Calculated properties

| compound | space group | case | theory | result |
|---|---|---|---|---|
| La2LuScO6 | P-6m2 | (11-20) surface, 5.6 Å thick | GGA-PBEsol | IP 4.3 eV |
| MoTe2 | - | sheet | HSE06+SOC | IP 5.1 eV |
| ScIr2Ga4 | R-3m | (0001) surface, 13.8 Å thick | r²SCAN+D3(BJ)+SOC | specific surface energy 1.8 J m⁻² |
| Ga4SeS3 | C2/m | sheet, 1 layer | HSE06+D3 | average distance from each atom to its closest neighbor 2.346 Å; thickness between the outermost atoms 4.902 Å; lattice parameter a 3.636 Å; cell length b 12.58 Å |